Formula; System; Method; Remark; A_iso(¹⁷O) [MHz]; Principal value of A(¹⁷O) with the smallest magnitude [MHz]; Intermediate-magnitude ¹⁷O A-tensor principal component [MHz]; Largest-magnitude principal component of the oxygen-17 hyperfine interaction [MHz]
amorphous InGaZnO₄ generated with a cooling rate of 3 K/ps; "O atom (neighbours Ga at 1.85 Å (which has 4 O), Zn at 1.96 Å (3 O), Zn at 1.99 Å (5 O); 2.73 Å from the defect) at an O vacancy (charge +1; the missing O was bonded to 1 In, 1 Ga and 1 Zn; nearest metals In at 1.8 Å, Ga at 2.2 Å, Zn at 2.2 Å, Zn at 2.8 Å and Ga at 3.0 Å)"; LAK on r²SCAN geometries; "not checked against measurements; a learned potential made the glass; it may ionize in a larger cell; this form is never the stable one in HSE06"; -84.0; -76.0; -77.0; -100